Formula  Method  Remark  Reaction energy E_rxn, non-interacting separate adsorbates [eV]
loss of one H atom from adsorbed CH3CH2CHC to the Ru(0001) surface, leaving CH3CHCHC* and H*  optB88-vdW//rev-vdW-DF2  not checked against measurements  -0.07